First-principles data

| Formula | Symmetry | Functional | Result |
|---|---|---|---|
| Mg₂PtZr | F4̄3m | DFT (r2SCAN) | occupation n_4d per Zr atom 3.7; occupied Zr 4d band center relative to the valence band maximum -1.69 eV; occupation n_5d per Pt atom 9.0; occupied Pt 5d band center relative to the valence band maximum -3.40 eV |
| NaCo(SO4)F·2H2O | P21/m | r2SCAN+U | occupation n_3d per Co atom 7.2; occupied Co 3d band center relative to the valence band maximum -2.04 eV; occupation n_1s per H atom 0.4; occupied H 1s band center relative to the valence band maximum -7.97 eV; occupation n_3p per S atom 1.2; occupied S 3p band center relative to the valence band maximum -6.64 eV |
| Ag₇Ba₂In₁₂ | P6̄ | DFT (r2SCAN) | occupation n_5p per Ba atom 6.0; normalized first moment of the occupied Ba 5p projected density of states about E_F -13.97 eV; occupation n_4d per Ag atom 9.8; normalized first moment of the occupied Ag 4d projected density of states about E_F -5.29 eV; occupation n_5s per In atom 1.3; normalized first moment of the occupied In 5s projected density of states about E_F -5.30 eV |
| C₆H₂₄N₄O₈ | P1̄ | r2SCAN+rVV10 | occupation n_2p per N atom 3.6; occupied N 2p band center relative to the valence band maximum -4.83 eV |
| AlHf₄S₈ | F4̄3m | DFT (r2SCAN) | occupation n_3p per Al atom 1.5; occupation n_5d per Hf atom 2.8; occupation n_3p per S atom 4.6; normalized first moment of the occupied S 3p projected density of states about E_F -4.53 eV |
| La8PdGe2 | C2/m | DFT (r2SCAN) | occupation n_4s per Ge atom 1.4; normalized first moment of the occupied Ge 4s projected density of states about E_F -8.02 eV; occupation n_4p per Ge atom 2.9; normalized first moment of the occupied Ge 4p projected density of states about E_F -1.96 eV |
| AlF₆K₂Rb | P2₁/c | DFT (r2SCAN) | occupation n_4p per Rb atom 6.0; occupied Rb 4p band center relative to the valence band maximum -7.08 eV; occupation n_3p per K atom 6.0; occupied K 3p band center relative to the valence band maximum -9.74 eV; occupation n_3p per Al atom 0.5; occupied Al 3p band center relative to the valence band maximum -2.50 eV |
| AgCu₆Sn | P6̄m2 | DFT (r2SCAN) | occupation n_3d per Cu atom 9.8; normalized first moment of the occupied Cu 3d projected density of states about E_F -3.16 eV; occupation n_4d per Ag atom 9.8; normalized first moment of the occupied Ag 4d projected density of states about E_F -5.33 eV; occupation n_5s per Sn atom 1.5; normalized first moment of the occupied Sn 5s projected density of states about E_F -8.33 eV |
| C₂₈H₂₈Br₂N₄O₁₀Zn | P1̄ | r2SCAN+rVV10 | occupation n_2p per C atom 2.7; occupied C 2p band center relative to the valence band maximum -5.60 eV; occupation n_2p per O atom 4.8; occupied O 2p band center relative to the valence band maximum -4.12 eV; occupation n_4p per Br atom 5.0; occupied Br 4p band center relative to the valence band maximum -2.67 eV |
| EuO₄Se | Cmcm | DFT (r2SCAN) | occupation n_2p per O atom 4.7; normalized first moment of the occupied O 2p projected density of states about E_F -6.42 eV |
| Na₃BiO(OH)₄·2H₂O | P1̄ | r2SCAN+rVV10 | occupation n_6s per Bi atom 1.7; occupied Bi 6s band center relative to the valence band maximum -7.88 eV; occupation n_6p per Bi atom 1.5; occupied Bi 6p band center relative to the valence band maximum -2.83 eV; occupation n_2p per O atom 5.1; occupied O 2p band center relative to the valence band maximum -2.68 eV |
| F₆NiRb₂ | Fm3̄m | r2SCAN+U | occupation n_4p per Rb atom 6.0; occupied Rb 4p band center relative to the valence band maximum -6.13 eV; occupation n_3d per Ni atom 7.7; occupied Ni 3d band center relative to the valence band maximum -3.10 eV; occupation n_2p per F atom 5.6; occupied F 2p band center relative to the valence band maximum -1.21 eV |
| Al₃Ir₂Ti | Pmc2₁ | DFT (r2SCAN) | occupation n_3d per Ti atom 2.8; normalized first moment of the occupied Ti 3d projected density of states about E_F -2.32 eV; occupation n_5d per Ir atom 8.1; normalized first moment of the occupied Ir 5d projected density of states about E_F -3.35 eV; occupation n_3p per Al atom 2.2; normalized first moment of the occupied Al 3p projected density of states about E_F -4.10 eV |
| P₂SSe₃Sn₆ | C2/m | r2SCAN+rVV10 | occupation n_5s per Sn atom 1.8; normalized first moment of the occupied Sn 5s projected density of states about E_F -6.16 eV; occupation n_5p per Sn atom 1.9; occupation n_3p per P atom 3.7; normalized first moment of the occupied P 3p projected density of states about E_F -3.41 eV; occupation n_4p per Se atom 4.5 |
| Ag₆AuPt₂ | C2/m | DFT (r2SCAN) | occupation n_5d per Pt atom 9.3; normalized first moment of the occupied Pt 5d projected density of states about E_F -2.26 eV; occupation n_4d per Ag atom 9.9; normalized first moment of the occupied Ag 4d projected density of states about E_F -4.58 eV; occupation n_5d per Au atom 9.7; normalized first moment of the occupied Au 5d projected density of states about E_F -4.30 eV |
| Au₂F₁₁HMg | P2₁/c | r2SCAN+rVV10 | occupation n_5d per Au atom 8.2; occupied Au 5d band center relative to the valence band maximum -3.73 eV; occupation n_1s per H atom 0.3; occupied H 1s band center relative to the valence band maximum -6.75 eV; occupation n_2p per F atom 5.6; occupied F 2p band center relative to the valence band maximum -2.61 eV |